Simulation summary

Zr2CrB6 [P6/mmm] was studied in r2SCAN+SOC, where its orbital contribution to the Cr magnetic moment with spins oriented along the c axis equals 0.000 Bohr magnetons, its orbital moment of Zr for a-axis magnetisation equals -0.004 Bohr magnetons and its orbital moment of Cr for a-axis magnetisation equals -0.018 Bohr magnetons.
Pd₂Ni₂Co₃ [C2/m, #12] was studied in r2SCAN+SOC, where its m_orb(Ni) for M ∥ [0.05 0 1] equals 0.066 Bohr magnetons, its m_orb(Pd) for M ∥ [0.05 0 1] equals 0.024 Bohr magnetons, its m_orb(Ni) for M ∥ [1 0 0.08] equals 0.065 Bohr magnetons and its m_orb(Pd) for M ∥ [1 0 0.08] equals 0.025 Bohr magnetons.
CsZnCrTe3 [P21/m] was studied in r2SCAN+SOC, where its m_orb(Cr) for M ∥ [1 0 0.61] equals 0.023 Bohr magnetons and its orbital magnetic moment of chromium with spins along the b axis equals 0.020 Bohr magnetons.
AgCrTe2 [R3m] was studied in r2SCAN+SOC, where its orbital moment of Cr for a-axis magnetisation equals 0.014 Bohr magnetons.